Computed values

LaCeInGe2 (#65) was studied in DFT-LDA (remark: doubtful: it includes the strain energy of another functional's geometry), where its energy relative to the composition-weighted average of La2InGe2 and Ce2InGe2 in their P4/mbm forms equals 7.313 meV per atom.